Calculated properties

## monoclinic CuSn$_{2}$GaO$_{4}$ (C2/m), +3% uniaxial strain along [001]
HSE12s results
computed smallest direct gap: 2.566 eV
energy relative to the unstrained cell: 6.334 meV/atom
uniaxial stress, positive in tension: 4.715 GPa

## tetragonal MoVFeAl (P4mm)
mBEEF results
remark: doubtful
density of states within about 0.2 eV of the Fermi level: 0.632 states/eV per atom
mean Fermi velocity: 2.511 10⁵ m/s
spin polarisation near the Fermi level: 4.02 %
largest spin moment on one atom: 2.164 μB

## tetragonal BaMg$_{4}$Ga$_{2}$Si (P4/mmm)
HSE06 hybrid DFT results
lowest optical phonon at the zone centre (negative if imaginary): 90.80 cm⁻¹

## tetragonal SrCaF$_{4}$ (P4/mmm)
HSE06 hybrid DFT results
remark: doubtful: it includes the strain energy of another functional's geometry
energy of mixing from CaF2 and SrF2 in the Fm-3m structure: 15.05 meV/atom